Computed values

When a ferroelectric Pca2_1 ZrO₂(001) film sandwiched between Ti-terminated TiN(111) electrodes under short-circuit conditions (6 cation monolayers, rocksalt TiN epitaxially strained to the ferroelectric, atomically sharp interfaces, monodomain, P referenced to the Fm-3m fluorite phase) is calculated with PBEsol with a finer k-mesh on r2SCAN+rVV10 geometries (remark: the same calculation in r2SCAN+rVV10 missed its lab check; the film is so thin that its interfaces distort its middle; includes any change in the interface's bonding), the change in electron Schottky barrier height on polarization reversal (P away from minus toward the electrode) is 0.23 eV.

We ran LDA on r2SCAN+rVV10 geometries on a shorted capacitor of wurtzite AlN (0001) between N-ended NbN(111) electrodes (8 cation planes thick, rock-salt NbN strained to fit the film, abrupt single-domain model) (remark: the same calculation in r2SCAN+rVV10 missed its lab check; an electrode reconstructed; includes any change in the interface's bonding) and found that its change in electron Schottky barrier height on polarization reversal (P away from minus toward the electrode) is 0.83 eV.

When a capacitor at V = 0 (film: wurtzite Ga₀.₆₇Sc₀.₃₃N (0001), both electrodes: NbN (111) with N termination) (monodomain ordered-alloy ferroelectric (zigzag minority-cation chains) 8 cation layers thick, B1 NbN constrained to its in-plane lattice, abrupt interfaces) is calculated with r2SCAN+rVV10 (remark: this method missed its lab check; the electrode is strained by up to 6.2%; an electrode reconstructed; includes any change in the interface's bonding), the change in electron Schottky barrier height on polarization reversal (P away from minus toward the electrode) is 0.53 eV, the change in electron barrier height on polarisation reversal (away from the electrode minus towards it, rescaled to a thick film) is 0.54 eV and the effective screening length λ_eff is 0.021 Å.

We ran RPBE on r2SCAN+rVV10 geometries on the Ir(110)/wz-Al₀.₆₇Sc₀.₃₃N(0001)/Ir(110) heterostructure under short-circuit conditions (tFE = 8 cation layers, ordered alloy (minority-cation zigzag chains), Ir (fcc) strained to the FE, abrupt interfaces, single domain) (remark: the same calculation in r2SCAN+rVV10 missed its lab check; includes any change in the interface's bonding) and found that its change in electron Schottky barrier height on polarization reversal (P away from minus toward the electrode) is 0.60 eV.

We ran RPBE on r2SCAN+rVV10 geometries on the Al(111)/wz-Al₀.₆₇Sc₀.₃₃N(0001)/Al(111) heterostructure under short-circuit conditions (8 cation planes thick, ordered alloy with zigzag chains of the rarer cation, fcc Al strained to fit the film, abrupt single-domain model, with 1/3 F added for each outermost cation at its top interface, at the bottom electrode) (remark: the same calculation in r2SCAN+rVV10 missed its lab check; an electrode reconstructed; includes any change in the interface's bonding) and found that its change in electron Schottky barrier height on polarization reversal (P away from minus toward the electrode) is -0.21 eV.

We ran PBEsol on r2SCAN+rVV10 geometries on an orthorhombic (Pca2_1) Hf₀.₅Zr₀.₅O₂(001) ferroelectric capacitor with Mo(110) electrodes at zero bias (8 cation planes thick, ordered alloy, bcc Mo strained to fit the film, abrupt single-domain model, polarization counted from cubic fluorite, with 1/2 O removed and 1/2 N added for each outermost cation at its top interface, at the bottom electrode) (remark: the same calculation in r2SCAN+rVV10 missed its lab check; includes any change in the interface's bonding) and found that its change in electron Schottky barrier height on polarization reversal (P away from minus toward the electrode) is 0.18 eV.

We ran PBEsol with a finer k-mesh on r2SCAN+rVV10 geometries on a shorted capacitor of polar (Pca21) Hf0.5Zr0.5O2 (111) between Ru(0001) electrodes (6 cation planes thick, ordered alloy, hcp Ru strained to fit the film, abrupt single-domain model, polarization counted from cubic fluorite, with 1/2 F added for each outermost cation at its top interface, at the bottom electrode) (remark: the same calculation in r2SCAN+rVV10 missed its lab check; includes any change in the interface's bonding) and found that its change in electron Schottky barrier height on polarization reversal (P away from minus toward the electrode) is -0.16 eV.

When a polar orthorhombic Hf₀.₅Zr₀.₅O₂(001) thin film (space group Pca2_1) with rhodium (001) top and bottom electrodes shorted together (8 cation planes in the ordered alloy film, lattice mismatch taken up by straining the fcc rhodium, sharp-interface monodomain model, polarization relative to the cubic fluorite parent) is calculated with TASK on r2SCAN+rVV10 geometries (remark: the same calculation in r2SCAN+rVV10 missed its lab check; the electrode is strained by up to 6.2%; an electrode reconstructed; includes any change in the interface's bonding), the change in electron Schottky barrier height on polarization reversal (P away from minus toward the electrode) is -0.45 eV.

When an MFM capacitor at 0 V (ferroelectric: tetragonal P4mm PbTiO₃ (001), both electrodes: Pt (001)) (17-cation-layer film, TiO₂ termination, biaxial epitaxial strain of -2%, fcc-Pt strained to the film lattice, abrupt monodomain model) is calculated with PBEsol on r2SCAN+rVV10 geometries (remark: the same calculation in r2SCAN+rVV10 missed its lab check; includes any change in the interface's bonding), the change in electron Schottky barrier height on polarization reversal (P away from minus toward the electrode) is -0.24 eV.

We ran PBEsol with a finer k-mesh on r2SCAN+rVV10 geometries on a shorted capacitor of polar (Pca21) Hf0.5Zr0.5O2 (001) on W(110) and under Mo(110) (8 cation planes thick, ordered alloy, bcc W and bcc Mo strained to fit the film, abrupt single-domain model, polarization counted from cubic fluorite, at the bottom electrode) (remark: the same calculation in r2SCAN+rVV10 missed its lab check; sensitive to the k-mesh; includes any change in the interface's bonding) and found that its change in electron Schottky barrier height on polarization reversal (P away from minus toward the electrode) is -0.30 eV.

We ran LDA on r2SCAN+rVV10 geometries on the W(110)/wz-AlN(0001)/W(110) heterostructure under short-circuit conditions (8-cation-layer monodomain film, abrupt interfaces, body-centered cubic tungsten strained to match) (remark: the same calculation in r2SCAN+rVV10 missed its lab check; includes any change in the interface's bonding) and found that its change in electron Schottky barrier height on polarization reversal (P away from minus toward the electrode) is -0.80 eV.

When a shorted capacitor of wurtzite Al0.67Sc0.33N (0001) between Ti-ended TiN(111) electrodes (8 cation planes thick, ordered alloy with zigzag chains of the rarer cation, rock-salt TiN strained to fit the film, single domain, with 1/3 N added for each outermost cation at its top interface, at the top electrode) is calculated with r2SCAN+rVV10 (remark: this method missed its lab check; the electrode is strained by up to 5.6%; an interface reacted; carriers spilled into the film in r2SCAN+rVV10, so barriers and fields reflect a pinned band edge, not the interface; includes any change in the interface's bonding), the change in electron Schottky barrier height on polarization reversal (P away from minus toward the electrode) is -2.02 eV, the change in electron barrier height on polarisation reversal (away from the electrode minus towards it, rescaled to a thick film) is -1.81 eV and the effective screening length λ_eff is -0.075 Å.

We ran r2SCAN+rVV10 on a shorted capacitor of wurtzite Al0.67Sc0.33N (0001) between Mo(110) electrodes (8 cation planes thick, ordered alloy with zigzag chains of the rarer cation, bcc Mo strained to fit the film, abrupt single-domain model, with 1 N added for each outermost cation at its top interface, at the top electrode) (remark: this method missed its lab check; an electrode reconstructed; includes any change in the interface's bonding) and found that its change in electron Schottky barrier height on polarization reversal (P away from minus toward the electrode) is 0.07 eV, its change in electron barrier height on polarisation reversal (away from the electrode minus towards it, rescaled to a thick film) is 0.07 eV and its effective screening length λ_eff is 0.003 Å.

We ran LDA on r2SCAN+rVV10 geometries on an MFM capacitor of tetragonal (P4mm) KNbO₃ (001) with its VN(001) top and bottom electrodes shorted (17 cation planes thick, ending in NbO2, rock-salt VN strained to fit the film, abrupt single-domain model) (remark: the same calculation in r2SCAN+rVV10 missed its lab check; sensitive to the k-mesh; carriers spilled into the film in r2SCAN+rVV10, so barriers and fields reflect a pinned band edge, not the interface; includes any change in the interface's bonding) and found that its change in electron Schottky barrier height on polarization reversal (P away from minus toward the electrode) is 0.03 eV.

When a ferroelectric Pca2_1 Hf₀.₅Zr₀.₅O₂(001) film sandwiched between Ti-terminated TiN(111) electrodes under short-circuit conditions (8 cation planes thick, ordered alloy, rock-salt TiN strained to fit the film, abrupt single-domain model, polarization counted from cubic fluorite, with 1/2 O added for each outermost cation at its top interface, at the top electrode) is calculated with TASK on r2SCAN+rVV10 geometries (remark: the same calculation in r2SCAN+rVV10 missed its lab check; includes any change in the interface's bonding), the change in electron Schottky barrier height on polarization reversal (P away from minus toward the electrode) is 0.31 eV.

When a shorted capacitor of polar (Pca21) HfO2 (111) between Ru(0001) electrodes (6 cation planes thick, hcp Ru strained to fit the film, abrupt single-domain model, polarization counted from cubic fluorite) is calculated with PBEsol with a finer k-mesh on r2SCAN+rVV10 geometries (remark: the same calculation in r2SCAN+rVV10 missed its lab check; includes any change in the interface's bonding), the change in electron Schottky barrier height on polarization reversal (P away from minus toward the electrode) is -0.18 eV.

When the Cu(001)/wz-AlN(0001)/Cu(001) heterostructure under short-circuit conditions (8 cation layers, fcc copper pseudomorphic to the film, single ferroelectric domain, abrupt junctions) is calculated with PBEsol with a finer k-mesh on r2SCAN+rVV10 geometries (remark: the same calculation in r2SCAN+rVV10 missed its lab check; the electrode is strained by up to 6.4%; includes any change in the interface's bonding), the change in electron Schottky barrier height on polarization reversal (P away from minus toward the electrode) is 0.80 eV.

We ran PBEsol with a finer k-mesh on r2SCAN+rVV10 geometries on the Pt(111)/wz-Al₀.₆₇Sc₀.₃₃N(0001)/Pt(111) heterostructure under short-circuit conditions (tFE = 10 cation layers, ordered alloy (minority-cation zigzag chains), Pt (fcc) strained to the FE, abrupt interfaces, single domain) (remark: the same calculation in r2SCAN+rVV10 missed its lab check; includes any change in the interface's bonding) and found that its change in electron Schottky barrier height on polarization reversal (P away from minus toward the electrode) is -0.30 eV.

We ran RPBE on r2SCAN+rVV10 geometries on an orthorhombic (Pca2_1) Hf₀.₅Zr₀.₅O₂(001) ferroelectric capacitor with W(110) electrodes at zero bias (8 cation planes thick, ordered alloy, bcc W strained to fit the film, abrupt single-domain model, polarization counted from cubic fluorite, with Y in place of all the outermost cations and 1/2 O removed for each outermost cation at its top interface, at the bottom electrode) (remark: the same calculation in r2SCAN+rVV10 missed its lab check; includes any change in the interface's bonding) and found that its change in electron Schottky barrier height on polarization reversal (P away from minus toward the electrode) is -0.48 eV.

We ran PBEsol on r2SCAN+rVV10 geometries on an orthorhombic (Pca2_1) Hf₀.₅Zr₀.₅O₂(001) ferroelectric capacitor with Au(111) electrodes at zero bias (8 cation planes in the ordered alloy film, lattice mismatch taken up by straining the fcc gold, sharp-interface monodomain model, polarization relative to the cubic fluorite parent) (remark: the same calculation in r2SCAN+rVV10 missed its lab check; an electrode reconstructed; includes any change in the interface's bonding) and found that its change in electron Schottky barrier height on polarization reversal (P away from minus toward the electrode) is 0.05 eV.

We ran PBEsol on r2SCAN+rVV10 geometries on an orthorhombic (Pca2_1) Hf₀.₅Zr₀.₅O₂(001) ferroelectric capacitor with Hf(0001) electrodes at zero bias (8-cation-layer ordered-alloy film, hcp Hf coherently strained to it, single domain, atomically abrupt interfaces, cubic fluorite as the polarization reference) (remark: the same calculation in r2SCAN+rVV10 missed its lab check; the electrode is strained by up to 5.1%; includes any change in the interface's bonding) and found that its change in electron Schottky barrier height on polarization reversal (P away from minus toward the electrode) is -0.37 eV.

We ran r2SCAN+rVV10 on a (001)-oriented ferroelectric HfO₂ film (Pca2_1) sandwiched between short-circuited TaN(001) electrodes (8 cation monolayers, rocksalt TaN epitaxially strained to the ferroelectric, atomically sharp interfaces, monodomain, P referenced to the Fm-3m fluorite phase) (remark: this method missed its lab check; the electrode is strained by up to 6.4%; an electrode reconstructed; includes any change in the interface's bonding) and found that its change in electron Schottky barrier height on polarization reversal (P away from minus toward the electrode) is 0.74 eV, its change in electron barrier height on polarisation reversal (away from the electrode minus towards it, rescaled to a thick film) is 0.88 eV and its effective screening length λ_eff is 0.071 Å.

When an MFM capacitor of tetragonal (P4mm) KNbO₃ (001) with its TiN(001) top and bottom electrodes shorted (17 cation planes thick, ending in NbO2, rock-salt TiN strained to fit the film, abrupt single-domain model) is calculated with LDA on r2SCAN+rVV10 geometries (remark: the same calculation in r2SCAN+rVV10 missed its lab check; the electrode is strained by up to 6.0%; sensitive to the k-mesh; carriers spilled into the film in r2SCAN+rVV10, so barriers and fields reflect a pinned band edge, not the interface; includes any change in the interface's bonding), the change in electron Schottky barrier height on polarization reversal (P away from minus toward the electrode) is 0.02 eV.

When a shorted capacitor of wurtzite Zn0.67Mg0.33O (0001) between Ti-ended TiN(111) electrodes (8 cation planes thick, ordered alloy with zigzag chains of the rarer cation, rock-salt TiN strained to fit the film, single domain) is calculated with RPBE on r2SCAN+rVV10 geometries (remark: the same calculation in r2SCAN+rVV10 missed its lab check; the electrode is strained by up to 6.1%; an interface reacted; carriers spilled into the film in r2SCAN+rVV10, so barriers and fields reflect a pinned band edge, not the interface; includes any change in the interface's bonding), the change in electron Schottky barrier height on polarization reversal (P away from minus toward the electrode) is -1.40 eV.

When an MFM capacitor of tetragonal (P4mm) PbTiO₃ (001) with its TiN(001) top and bottom electrodes shorted (17 cation planes thick, ending in PbO, rock-salt TiN strained to fit the film, abrupt single-domain model) is calculated with PBEsol with a finer k-mesh on r2SCAN+rVV10 geometries (remark: the same calculation in r2SCAN+rVV10 missed its lab check; the electrode is strained by up to 8.1%; carriers spilled into the film in r2SCAN+rVV10, so barriers and fields reflect a pinned band edge, not the interface; includes any change in the interface's bonding), the change in electron Schottky barrier height on polarization reversal (P away from minus toward the electrode) is -0.06 eV.

We ran r2SCAN+rVV10 on a shorted capacitor of polar (Pca21) HfO2 (111) between Ir(111) electrodes (6 cation planes thick, fcc Ir strained to fit the film, abrupt single-domain model, polarization counted from cubic fluorite) (remark: this method missed its lab check; includes any change in the interface's bonding) and found that its change in electron Schottky barrier height on polarization reversal (P away from minus toward the electrode) is -0.14 eV, its change in electron barrier height on polarisation reversal (away from the electrode minus towards it, rescaled to a thick film) is -0.13 eV and its effective screening length λ_eff is -0.018 Å.

When a ferroelectric Pca2_1 HfO₂(001) film sandwiched between N-terminated ZrN(111) electrodes under short-circuit conditions (8 cation monolayers, rocksalt ZrN epitaxially strained to the ferroelectric, atomically sharp interfaces, monodomain, P referenced to the Fm-3m fluorite phase) is calculated with PBEsol with a finer k-mesh on r2SCAN+rVV10 geometries (remark: the same calculation in r2SCAN+rVV10 missed its lab check; the electrode is strained by up to 6.9%; an electrode reconstructed; includes any change in the interface's bonding), the change in electron Schottky barrier height on polarization reversal (P away from minus toward the electrode) is -1.14 eV.

When a shorted capacitor of wurtzite Al0.75Sc0.25N (0001) between Hf(0001) electrodes (8 cation planes thick, ordered alloy with zigzag chains of the rarer cation, hcp Hf strained to fit the film, single domain) is calculated with PBEsol on r2SCAN+rVV10 geometries (remark: the same calculation in r2SCAN+rVV10 missed its lab check; an interface reacted; includes any change in the interface's bonding), the change in electron Schottky barrier height on polarization reversal (P away from minus toward the electrode) is -0.71 eV.

When a shorted PbZr₀.₅Ti₀.₅O₃ FeCAP (P4mm phase, (001) orientation) with MoO₂-terminated SrMoO₃(001) on both sides (17 cation planes thick, ending in PbO, ordered alloy, cubic perovskite SrMoO3 strained to fit the film, abrupt single-domain model) is calculated with r2SCAN+rVV10 (remark: this method missed its lab check; sensitive to spin; carriers spilled into the film in r2SCAN+rVV10, so barriers and fields reflect a pinned band edge, not the interface; includes any change in the interface's bonding), the change in electron Schottky barrier height on polarization reversal (P away from minus toward the electrode) is 1.24 eV, the change in electron barrier height on polarisation reversal (away from the electrode minus towards it, rescaled to a thick film) is 1.41 eV and the effective screening length λ_eff is 0.074 Å.

When polar o-phase (Pca21) Hf₀.₅Zr₀.₅O₂(001) with TaN(110) top and bottom contacts shorted together (tFE = 8 cation layers, ordered cations, B1-TaN strained to the FE lattice, abrupt monodomain model, P vs. cubic fluorite) is calculated with LDA on r2SCAN+rVV10 geometries (remark: the same calculation in r2SCAN+rVV10 missed its lab check; includes any change in the interface's bonding), the change in electron Schottky barrier height on polarization reversal (P away from minus toward the electrode) is 0.61 eV.

When an MFM capacitor at 0 V (ferroelectric: tetragonal P4mm BaTiO₃ (001), both electrodes: Rh (001)) (17 cation planes thick, ending in TiO2, fcc Rh strained to fit the film, abrupt single-domain model) is calculated with spin-polarized r2SCAN+rVV10 on geometries relaxed without spin (remark: the same calculation in r2SCAN+rVV10 missed its lab check; carriers spilled into the film in r2SCAN+rVV10, so barriers and fields reflect a pinned band edge, not the interface; includes any change in the interface's bonding), the change in electron Schottky barrier height on polarization reversal (P away from minus toward the electrode) is 0.64 eV.

We ran r2SCAN+rVV10 on a shorted PbTiO₃ FeCAP (P4mm phase, (001) orientation) with RuO₂-terminated SrRuO₃(001) on both sides (9 cation planes with PbO outermost, SrRuO₃ (Pm-3m perovskite) strained to the film's in-plane cell, sharp-interface monodomain model) (remark: this method missed its lab check; the film is so thin that its interfaces distort its middle; includes any change in the interface's bonding) and found that its change in electron Schottky barrier height on polarization reversal (P away from minus toward the electrode) is 0.61 eV, its change in electron barrier height on polarisation reversal (away from the electrode minus towards it, rescaled to a thick film) is 1.97 eV and its effective screening length λ_eff is 0.095 Å.